Computed values

1. Ti3TaC3 [Cmcm]: DFT-r2SCAN density of states within about 0.4 eV of the Fermi energy 0.344 states/eV per atom
2. V<sub>2</sub>ZrSnSe<sub>8</sub> [P2/m], at a pressure of 1 GPa: r2SCAN+D3(BJ) density of states within about 0.4 eV of the Fermi energy 0.449 states/eV per atom, spin polarization near E<sub>F</sub> 61.80 %, largest local spin magnetic moment μ<sub>spin</sub> 1.490 Bohr magnetons
3. Cu<sub>2</sub>SrO<sub>3</sub> [Pmmn], +1.6% (010) biaxial strain: DFT (LDA) density of states within about 0.4 eV of the Fermi energy 0.301 states/eV per atom, E(ε) − E(0) 3.761 meV per atom, average of the two in-plane principal stresses (tension taken as positive) 2.791 GPa
4. Sn<sub>2</sub>Rh [Pnma], [001], [100] shear strain component = +5.4%: optB86b-vdW density of states within about 0.4 eV of the Fermi energy 0.481 states/eV per atom
5. TaHfTeSSe<sub>2</sub> [Pm]: HSE12 density of states within about 0.4 eV of the Fermi energy 0.335 states/eV per atom
6. SnAu<sub>2</sub>U [R-3m], +0.75% strain applied along the [1-100] axis: DFT-r2SCAN density of states within about 0.4 eV of the Fermi energy 0.548 states/eV per atom, largest local spin magnetic moment μ<sub>spin</sub> 2.405 Bohr magnetons
7. NbTa<sub>5</sub>S<sub>8</sub> [Pm], at a pressure of 3 GPa: DFT-PBEsol density of states within about 0.4 eV of the Fermi energy 0.357 states/eV per atom
8. CrBiS2 [R-3m]: DFT-r2SCAN density of states within about 0.4 eV of the Fermi energy 0.131 states/eV per atom, largest local spin magnetic moment μ<sub>spin</sub> 2.870 Bohr magnetons